TiAu<sub>2</sub> in I4/mmm was studied in r2SCAN meta-GGA, where its E<sub>f</sub> equals -0.48 eV per atom.
Zr2Fe3Ir in R-3m was studied in r2SCAN meta-GGA, where its E<sub>f</sub> equals -0.43 eV per atom.